Computed values

At the MS2 level, indium(II) oxide [I4/mmm, tetragonal] shows a calculated band gap of 0.76 eV.
At the DFT-PBEsol level, Zr2Co2Cu [Immm, orthorhombic] shows a bulk modulus of 165 GPa.
At the PET-MAD-S 1.6 (machine-learned potential) level, GeSi5C5Sn [P3m1, trigonal] (biaxially strained by +1.6% in the (0001) plane) shows a volume of 13.0 Å³/atom.
At the SevenNet-0+D3(BJ) (machine-learned potential) level, LaYTa2O8 [P2, monoclinic] (biaxially strained by +2.4% in the (001) plane) shows a volume of 13.5 Å³/atom.
According to DFT (r2SCAN), MgCdSi2P4 [I-4] has a formation energy of -0.41 eV/atom.
At the mBJ level, SrTaNO2 [P4mm] shows a hole mass (harmonic mean over directions) of 1.496 m_e.
At the HSE06+D3 level, boron monosulfide [Fmm2, orthorhombic] (constrained to the BSe lattice) shows a mean distance to the nearest neighbour of 1.877 Å and a mean distance from the S site to its 3 nearest neighbours of 2.025 Å.
At the hybrid DFT (HSE06) level, TaNi [P4/nmm, tetragonal] shows a bulk modulus of 229 GPa.